Calculated properties

With GGA-PBEsol, we obtain for InGa3Al2N3AsP2 (P1) a ΔE_f of -0.27 eV/atom.
Calculations on a (100) slab of copper niobium oxide CuNb2O6 (~11 Å thick, indexed on the ordered crystal's axes, outermost O replaced by S) with GGA-PBEsol yield an average nearest-neighbor distance ⟨d_NN⟩ of 1.920 Å, an out-of-plane distance between the outermost atoms of 10.71 Å and a minimum distance d_min from a substitution site to any atom in the rest of the slab of 2.300 Å.
Calculations on the (100) face of scandium cobalt silicide Sc2CoSi2 (P4/mbm) (film thickness 15.2 Å) with HSE yield a work function of 3.50 eV.
Calculations on the (10-10) face of Ta-Ir-Rh compound TaIrRh (P63/mmc) (film thickness 15.2 Å) with GGA-PBEsol yield a work function of 4.01 eV.
Calculations on Sn substituting for Al in PtNi3Al4 (I4/mmm) (1 in 16) with rev-vdW-DF2 yield a DOS within ~0.4 eV of E_F of 0.423 states/eV per atom.
With HSE, we obtain for a Te-on-I substitution (site 1 of 2) in sodium strontium tin iodide Na2SrSnI6 (R3) (1 in every 18 substituted) a calculated widest band gap in the vicinity of the Fermi level of 2.499 eV, a calculated energy gap between occupied and unoccupied states of 0.840 eV, a net spin magnetization integrated over the cell of 1 μB and a maximum spin magnetic moment on a single atom of 0.315 μB.
With HSEsol, we obtain for a Ni-on-Cu substitution in magnesium iridium copper oxide Mg2IrCuO6 (R3) (1 in every 4 substituted) (remark: doubtful: the cells may be in different spin or electronic states, so their differences needn't come from the stated change) a DOS within ~0.4 eV of E_F of 0.011 states/eV per atom.
With r²SCAN, we obtain for an O-on-N substitution in barium gold nitride Ba8AuN2 (P-1) (1 in every 6 substituted) a DOS within ~0.4 eV of E_F of 0.875 states/eV per atom.
Calculations on the (010) face of cobalt nickel selenide CoNi2Se4 (C2/m) (film thickness 7.2 Å) with HSE yield a calculated band gap E_g of 0.00 eV.
With MACE-MPA-0 (machine-learned potential), we obtain for a neutral vacant N site (site 4 of 6) in Ga3AlN3As (Pm) (32-atom supercell, referenced to the pure elements) a defect formation enthalpy ΔH_f of 2.30 eV.
With r2SCAN+D3(BJ), we obtain for a Ti-on-Sc substitution (4-fold site) in scandium iodide Sc2I3 (C2/m) (12.5% Ti substitution) a lattice parameter a of 18.30 Å, a b lattice parameter of 3.847 Å, a c-axis length of 10.33 Å, an avg. dopant–NN distance (4 neighbors) of 2.839 Å and a per-atom volume change ΔV/V_0 of -1.462 %.
With WC, we obtain for the (110) face of Pu-Ru compound PuRu (Pm-3m) (film thickness 7.0 Å) (remark: doubtful) a DOS within ~0.2 eV of E_F of 2.850 states/eV per atom, a degree of spin polarisation around E_F of 72.44 % and a maximum spin magnetic moment on a single atom of 4.746 μB.